DFT results

3-hexyne adsorbed on α-cristobalite SiO2(101) with 4.9 single silanols per nm² (coverage 0.61 per nm², intact) was studied in r2SCAN+rVV10 (remark: this method missed its lab check), where its adsorption energy (negative if bound) equals -0.72 eV. Within HSE06-D3//r2SCAN+rVV10, the SiCl₄/α-MoO₃(010) adsorption system, bare surface (coverage 0.77 per nm², intact) (remark: not checked against measurements) is found to have an adsorption energy (negative if bound) of -0.42 eV. Within RPBE-D3//r2SCAN+rVV10, thiophene adsorbed on hydroxylated monoclinic HfO2(-111), with 2.3 terminal OH and 2.3 bridging OH per nm² (coverage 0.76 per nm², intact) (remark: not checked against measurements) is found to have an adsorption energy (negative if bound) of -0.73 eV. CoCp(CO)2 adsorbed on Si(100)-(2×1), with one F on each dimer atom (coverage 0.85 per nm², intact) was studied in ωB97M-V//r2SCAN+rVV10 (remark: not checked against measurements; at best metastable, as a reacted form is lower in r2SCAN+rVV10), where its adsorption energy (negative if bound) equals -0.62 eV.